Computed values

| compound | space group | method | remark | D$_{calc}$ [g/cm³] |
|---|---|---|---|---|
| Ba4Ga2O | P21/m | r²SCAN+rVV10 | elastically unstable | 4.65 |
| Sc2Co3Ru | R-3m | DFT (r2SCAN) | elastically unstable | 7.02 |
| AgBO$_2$ | C2/m | DFT (r2SCAN) | elastically unstable | 5.10 |
| La14MgSn | P4/mmm | DFT (r2SCAN) | - | 6.13 |
| La6Sn2Ge | Amm2 | DFT (r2SCAN) | - | 6.51 |
| La$_2$Ni$_4$InGa$_3$ | P$\bar{4}$m2 | DFT (r2SCAN) | - | 7.68 |
| BiCu2O4 | Fddd | DFT (r2SCAN) | - | 7.61 |
| La$_2$Pt$_3$Ge$_4$Si | P$\bar{4}$m2 | DFT (r2SCAN) | - | 10.1 |
| La2Cu3Zn4Al | P-4m2 | DFT (r2SCAN) | - | 6.76 |
| NaCuTe | P4/nmm | DFT (r2SCAN) | - | 5.26 |
| LiBiO$_2$ | P4/nmm | r²SCAN+rVV10 | - | 7.50 |
| AuHfF$_6$ | I4/mmm | DFT (r2SCAN) | - | 5.24 |
| BaRhAuBi2 | P21/m | r²SCAN+rVV10 | - | 10.8 |
| VMo$_2$Te$_4$Se$_2$ | P3m1 | r²SCAN+rVV10 | - | 6.81 |
| La$_3$Mo$_2$N$_6$ | I4/mmm | DFT (r2SCAN) | elastically unstable | 7.19 |
| Ba$_2$Au$_4$Sn$_3$Bi | P$\bar{4}$m2 | DFT (r2SCAN) | - | 9.99 |
| Cu3V4O12 | Cm | r²SCAN+U | - | 5.16 |
| La$_2$Pd$_3$PtSn$_4$ | P$\bar{4}$m2 | DFT (r2SCAN) | - | 9.25 |
| NaCuF$_3$ | P2$_1$/c | DFT (r2SCAN) | elastically unstable | 4.10 |
| Mg$_{10}$Zn$_3$Ga$_3$ | P$\bar{6}$2m | DFT (r2SCAN) | - | 3.44 |
| Ba$_2$Mg$_3$ZnSn$_4$ | P$\bar{4}$m2 | DFT (r2SCAN) | - | 5.21 |
| Y$_2$GeNbN$_5$ | Cmc2$_1$ | DFT (r2SCAN) | - | 6.31 |
| Fe$_2$NiPdN | P4/mmm | DFT (r2SCAN) | elastically unstable | 8.60 |
| CeRhSn | P$\bar{6}$2m | DFT (r2SCAN) | - | 9.13 |